Simulation summary

Task: estimate the ωB97X-D3(BJ) result for the product complex of the gas-phase abstraction MoH2(EtCp)2 + H → MoH(EtCp)2 + H2 (spin doublet).
Answer: entropy relative to the separated reactants at 298 K and 1 bar -55.9 J/(mol K), net Hirshfeld charge on the first reactant moiety -0.01 e and excess of spin-up over spin-down electrons on the first reactant's atoms 0.99

Task: estimate the ωB97X-D3(BJ) result for the product complex of the gas-phase abstraction Ni(Me-amd)2 + OH → Ni(CH3NC(CH3)NCH2)(Me-amd) + H2O (doublet; Me-amd: N,N'-dimethylacetamidinate).
Answer: entropy relative to the separated reactants at 298 K and 1 bar -124.9 J/(mol K), net Hirshfeld charge on the first reactant moiety 0.23 e and excess of spin-up over spin-down electrons on the first reactant's atoms 1.00